First-principles data

Q: What does r2SCAN give for a Zn atom (bonded to 4 O; 3.83 Å from the defect) at an O vacancy (charge +2; the missing O was bonded to 1 In, 1 Ga and 2 Zn; nearest metals Zn at 1.9 Å, Ga at 2.1 Å, Zn at 2.5 Å, In at 3.0 Å and Ga at 3.1 Å) in InGaZnO4 (amorphous) (remark: such values missed their lab check; a learned potential made the glass)?
A: The quadrupole coupling C_Q of ⁶⁷Zn is 21.1 MHz and the field-gradient asymmetry η is 0.17.